Calculated properties

When the band of the symmetric N-H stretch of hydrogen-bonded NH2 bonded to Si (the higher in wavenumber of 2 such; 2 modes per cell) at the reacting site after the step N-MoF5* + N2H4 → N-MoF4(NHNH2)* + HF (earlier: MoF6 binds at N-H and loses F as HF; one surface proton had also moved) on β-Si3N4(0001) with NH2 and NH coverages of 6.0 and 6.0 nm⁻² (lateral cell size 1.5 nm²) is calculated with PBEsol (remark: not checked against measurements; the product may have lower forms; rough, from few k-points), the sum of the two in-plane components of the infrared intensity per cell is 360 km/mol.
We ran CCSD(T)//ωB97X-D3(BJ) on the unimolecular decomposition of GeH2F2(g) to GeH2F(g) and F(g) (remark: not checked against measurements) and found that its BDE at 0 K is 5.60 eV.
When the +2 charge state of the peroxide created when holes self-trap in amorphous 1:3:6 In-Ga-Zn oxide (averaged over sites at the valence band maximum, Fermi level at the CBM, relative to the defect-free film) is calculated with HSE06 (remark: a learned potential made the glass; not checked against measurements, and a related check on crystals missed), the E_form, charge state +2 is 3.97 eV.
We ran LAK ΔSCF on r2SCAN geometries on a Ga atom (neighbours O at 1.82, 1.84 and 1.88 Å; H at 1.64 Å; nearest metal Zn at 2.97 Å; 1.64 Å from the defect) at an O vacancy holding one H (charge +1; as H on metal; the missing O was bonded to 1 Ga and 2 Zn; nearest metals Ga at 1.9 Å, Zn at 2.0 Å, Zn at 2.6 Å, Zn at 2.8 Å and Zn at 2.9 Å) in amorphous oxide of Ga and Zn in the atomic ratio 1:5 (remark: not checked against measurements; a learned potential made the glass; includes a lasting rearrangement of the glass; without the cell's charged background, about 0.2 eV higher per unit of positive charge) and found that its core-electron binding energy shift ΔCEBE of Ga 2p from the Ga mean in the defect-free film is 0.26 eV.
When a single Ru atom adsorbed on the bare Ta-terminated θ-TaN(0001) surface is calculated with rev-vdW-DF2, the closest Ta separation at the diffusion saddle point (lowest-barrier hop) is 2.41 Å, the z_TS − z_top(clean) for the lowest-barrier hop is 1.85 Å, the Bader charge at the transition state for the most favourable hop is -0.86 e and the absolute Hirshfeld spin moment of the adatom at the saddle point of the easiest hop is 0.00 μB.
When a wurtzite-phase AlN(0001) layer between two iridium (111) contacts held at the same potential (8 cation layers thick, fcc Ir strained to match the film, abrupt interfaces, single domain) is calculated with HSE06 band edges on the r2SCAN+rVV10 line-up (remark: this method missed its lab check), the Φ_n (P pointing away from the interface) is 3.33 eV, the electron barrier height for polarization directed toward the interface is 3.53 eV, the Schottky barrier for holes Φ_Bp (P away from the contact) is 2.34 eV and the p-type SBH (polarization into the interface) is 2.15 eV.
When the first-order saddle point on the gas-phase protolysis pathway from NbCl5 + CH3OH to Nb(CH3O)Cl4 + HCl (singlet reaction channel) is calculated with ωB97X-D3(BJ), the distance between the Nb and Cl atoms of the bond being broken is 2.70 Å, the MBO of the breaking Nb–Cl bond is 0.53, the distance between the H and O atoms of the bond being broken is 1.36 Å, the MBO of the breaking H–O bond is 0.25, the distance between the Nb and O atoms of the bond being made is 1.99 Å and the Mayer bond index for the forming Nb-O bond is 0.74.
When an adatom of Al on free-standing monolayer 1T-SnSe2 is calculated with rev-vdW-DF2, the favored charge state with the Fermi energy at the gap centre is 1 e.
We ran r2SCAN+rVV10 on In/Ta co-doped tetragonal HfO2 (P42/nmc) with 3.12% In and 3.12% Ta on the cation sites (σ = 0, single SQS configuration, Hf30InTaO64) and found that its O effective coordination number is 3.2 and its mean bond length at O sites is 2.128 Å.
When Rh on Al's site in alpha-Al2O3 in R-3c is calculated with DD-RSH-CAM, the nearest-neighbour Rh–O distance, charge state -2 is 2.13 Å, the off-center distance of the Rh dopant, charge state -2 is 0.09 Å, the nearest-neighbour Rh–O distance, charge state -4 is 1.93 Å and the off-center distance of the Rh dopant, charge state -4 is 0.94 Å.
We ran HISS on an O vacancy with added 2 H near the interface of Si4O5N2 on Si(001) (a-Si4O5N2 side of interface 1, d = 0.3 Å) (remark: one site in one model; not checked against measurements) and found that its E(products) − E(reactants) for passivation by atom exchange with molecular H2, with ε_F at silicon midgap is -0.78 eV.
When the gas-phase dissociative ionization e⁻ + ZrCl3(OiPr) → ZrCl3⁺ + OiPr + 2 e⁻ is calculated with B2GP-PLYP-D3(BJ)//ωB97X-D3(BJ) (remark: not checked against measurements), the thermodynamic threshold energy at 0 K is 13.08 eV.
We ran PBEsol ΔSCF on HSE06 geometries on an O atom (bonded to 1 H at 0.99 Å, 1 Ga at 1.96 Å, 1 Zn at 2.24 Å and 1 In at 2.47 Å; bonded to the added H; 4.0 Å into the amorphous InGa3Zn2O8 from the interface) at W on Ga's site with added H (charge +4; 2.8 Å into the amorphous InGa3Zn2O8 from the interface) in a stack of amorphous Al2O3/amorphous InGa3Zn2O8 heterostructure (remark: atoms' shifts narrowly missed their lab check; one small model of the interface; includes a wider rearrangement of the stack; a lower structure may be missing) and found that its ΔE_B(O 1s) relative to the same atom in the defect-free system is 2.00 eV, its initial-state component of the O 1s CLS vs. the same atom in the defect-free cell is 1.47 eV and its final-state component of the O 1s CLS vs. the same atom in the defect-free cell is 0.53 eV.
We ran HSE06-D3(BJ)//r2SCAN+rVV10 on the reaction SiHSiH3(g) + H* → SiH2(SiH3)* (insertion in a surface bond) at a surface Ge atom on H-covered Ge(110) (1.36 nm² cell) (remark: not checked against measurements; a structure isn't fully relaxed) and found that its E_rxn (product vs. separated reactants) is -3.23 eV.
When BaPtGe3 in I4mm (r2SCAN structure) is calculated with r2SCAN + Boltzmann transport with a constant relaxation time (remark: this method missed its lab check on Hall coefficients for a constant mean free path; a component's sign depends on the scattering that is assumed), the ordinary R_H at 295 K (H ∥ a, low-field limit, negative if electron-like) is 2.76 ×10⁻¹⁰ m³/C, the ordinary weak-field Hall coefficient at 295 K with the field along the c axis (negative for electron-like carriers) is 5.42 ×10⁻¹⁰ m³/C and the ordinary ⟨R_H⟩ (295 K, B → 0, orientation average) is 3.65 ×10⁻¹⁰ m³/C.
When hexafluorobutadiene adsorbed on bare β-Ga2O3(010) (non-dissociative adsorption, θ = 0.73 nm⁻²) is calculated with r2SCAN+rVV10 (remark: not checked against measurements; the surface is metastable, as it has a lower form; at best metastable, as a reacted form is lower in r2SCAN+rVV10; a bond of the surface opens), the adsorption energy, defined as E(adsorbate/surface) − E(surface) − E(free adsorbate) is -3.00 eV.
We ran HSE06 on r2SCAN geometries on an O atom (bonded to 3 In at 2.05 to 2.13 Å) in amorphous oxide with a metal composition of In:Ga:Zn = 2:3:1 (defect-free, melt-quenched sample 2) (remark: such values missed their lab check; a learned potential made the glass) and found that its C_Q(¹⁷O) is -4.24 MHz.
We ran r2SCAN+rVV10 on the etch step (*Si)3SiF + F(g) → (*Si)2SiF2 + *Si• (F• breaking the Si-Si back bond) on Si(111) terminated with one F per outermost Si atom (lateral cell area of 1.15 nm²) (remark: not checked against measurements; its electronic state is in doubt) and found that its product energy with respect to the separated reactants is -3.55 eV.
We ran r2SCAN-D4//ωB97X-D3(BJ) on the gas-phase dissociation AlMe(OiPr) → AlMe + OiPr (remark: not checked against measurements) and found that its BDE at 0 K is 3.56 eV.
We ran rev-vdW-DF2 on atomic Al adsorbed on Al/Ni-terminated NiAl(110) precovered with 10.7 O per nm² (simulation cell of 0.94 nm² in the surface plane) (remark: this method missed its lab check on clean surfaces) and found that its formation energy relative to the Al bulk phase is -1.28 eV and its E_ads − E_ads(clean surface), positive if weaker is -1.46 eV.
We ran CCSD(T)//ωB97X-D3(BJ) on the gas-phase dissociative ionization e⁻ + GeH2Et → GeH2 + C2H5⁺ + 2 e⁻ (remark: not checked against measurements) and found that its thermodynamic threshold energy at 0 K is 10.10 eV.
We ran PBEsol on r2SCAN geometries on S substituting for N at the I1 intrinsic stacking fault on (0001) in aluminium nitride (AlN) in P63mc (q = +1) (remark: not checked against measurements) and found that its dopant segregation energy at the site closest to the fault plane, taken from the side of the polar fault with the lower dopant energy, negative values meaning segregation is favored is 0.028 eV and its dopant segregation energy at the most favorable site near the fault, taken from the side of the polar fault with the lower dopant energy, negative values meaning segregation is favored is -0.018 eV.
We ran r2SCAN-D4/SMD//B3LYP-D4 with no outer waters on the aqueous conversion of [Co(C6H5O2)(H2O)4]⁺ (octahedral, quartet, ligand bound by 1 phenolic O and 1 phenolic OH, protonated at coordinated phenolic O) to [Co(C6H5O2)(H2O)3]⁺ (trigonal bipyramidal, quartet, ligand bound by 1 phenolic O and 1 phenolic OH, protonated at coordinated phenolic O) (balanced by liquid water; ligand, in any protonation state: catecholate) (remark: not checked against measurements) and found that its standard free energy change ΔG° at 25 °C is 6.9 kJ/mol.
We ran ωB97M-V without VV10//ωB97X-D3(BJ) on gaseous SiF3Br (name: bromotrifluorosilane) and found that its permanent dipole moment (PDM) is 0.85 D and its rotationally averaged electronic polarisability in the static limit is 6.36 Å^3.
We ran PBE0-D3(BJ)//ωB97X-D3(BJ) on the gas-phase ligand exchange Cu(Me-amd) + AlH3 → CuH + AlH2(Me-amd) (Me-amd: N,N'-dimethylacetamidinate) (remark: not checked against measurements) and found that its ΔH_rxn at 298 K is -156.5 kJ/mol.
We ran ωB97M(2)//PBE0-D3(BJ) on the gas-phase reaction GeCl4(SMe2) → GeCl4 + Me2S (remark: not checked against measurements; a ligand is only loosely held) and found that its enthalpy of bond dissociation at 298 K is 12.5 kJ/mol.
We ran LAK on r2SCAN geometries on an O atom (bonded to 3 In; 2.41 Å from the defect) at interstitial H (charge +1; as a hydroxyl; nearest metals In at 2.3 Å, In at 2.6 Å, Zn at 2.6 Å, In at 2.6 Å and In at 2.8 Å) in amorphous In-Ga-Zn oxide (In:Ga:Zn = 4:1:1) (remark: such values missed their lab check; a learned potential made the glass) and found that its C_Q(¹⁷O) is 4.85 MHz.
When one Pb atom on free-standing graphene with a single C vacancy (where it lands) is calculated with r2SCAN+rVV10 (remark: this method missed its lab check), the distance of the atom from the monolayer mid-plane is 1.88 Å.
When an O atom (bonded to 3 Hf at 2.08 to 2.39 Å; 5.2 Å into the amorphous HfO2 from the SiO2/HfO2 interface nearest the channel's upper face) in a stack of Si(110)/SiO2/HfO2 stack is calculated with HSE06 ΔSCF (remark: atoms' shifts narrowly missed their lab check; one small model of the interface; includes this model's interface dipole), the shift in oxygen 1s binding energy from the average for atoms inside the amorphous SiO2 layer atop the channel is -1.70 eV.
We ran scalar-relativistic PBE0 on the chlorine–technetium neutral-atom pair in isolation (energy: CM frame, scattering: classical, potential: repulsive part, state: lowest found) (remark: not checked against measurements) and found that its σ_m at 100 eV is 3.81 Å², its σ_m at 300 eV is 2.37 Å², its σ_m at 1000 eV is 1.23 Å² and its σ_m at 3000 eV is 0.594 Å².
When gaseous Fe(CO)(NO)2 (name: carbonyldinitrosyliron) is calculated with PBE0-D3(BJ)//ωB97X-D3(BJ) (remark: not checked against measurements), the vertical ionisation energy (VIE) is 8.17 eV, the adiabatic IE is 7.77 eV, the vertical electron affinity is 1.23 eV, the adiabatic electron affinity is 1.50 eV and the anion vertical detachment energy is 1.61 eV.
We ran r2SCAN on iridium incorporated on the aluminum sublattice in ruthenium monoaluminide (RuAl) in Pm-3m (remark: it's magnetic in only some functionals) and found that its relaxation volume in a 216-site supercell is 2.9 Å^3, its distance from the point-defect atom to the closest ruthenium atom is 2.60 Å, its net atomic charge of the Ir defect atom from Bader analysis is -0.49 e and its Ir defect site moment along the supercell's total magnetic moment is 0.91 μB.